Computed values

At the HSE06 level, a neutral C-on-N antisite in TiHf2C2N in P3m1 (24-atom cell) shows a density of states within about 0.4 eV of the Fermi level of 0.150 states/eV per atom.

According to PBEsol, Cd2Hg2ZnSe2S3 in No. 8 (remark: doubtful: the gap is so narrow that the bands may be crossed or inverted) has a calculated band gap of 0.10 eV.

According to r2SCAN, Co substituting for Cu (next to 6 Cu, 3 Ni and 3 Pt) in PtNi2Cu4 in R3m (6.25% Co) has a density of states within about 0.4 eV of the Fermi level of 0.709 states/eV per atom, a spin polarisation near the Fermi level of -42.91 %, a net spin moment of the cell of 4.966 μB and a largest spin moment on one atom of 2.002 μB.

According to PET-MAD-S 1.6 (machine-learned potential), YPd2Si in P63/mmc has a shear modulus (Hill average) of 53.33 GPa, a Young's modulus (Hill average) of 140.9 GPa, an elastic constant C11 of 217.9 GPa, an elastic constant C12 of 118.0 GPa, an elastic constant C13 of 83.34 GPa and an elastic constant C33 of 187.2 GPa.

At the LDA level, Ba3In2O4S2 in No. 139 shows a calculated gap between filled and empty levels of 0.140 eV.

According to r²SCAN+SOC, the (11-20) surface of RuIr in P-6m2 (6.8 Å film) has a density of states within about 0.2 eV of the Fermi level of 1.347 states/eV per atom.

According to HSE06, the (101) surface of Ca3W2N6 in I4/mmm (11.4 Å film) has an electron affinity of 3.13 eV.

According to r2SCAN, KLi2VO4 in No. 121 has an electron effective mass of 4.75 electron masses.